With r2SCAN, we obtain for Sc2AlAs3 (space group P-6m2) (remark: doubtful: it includes the strain energy of another functional's geometry) a formation energy from the elements of -1.01 eV atom⁻¹.
With r2SCAN, we obtain for PtPdTe4 (space group P2_1/c) a formation energy from the elements of -0.29 eV atom⁻¹.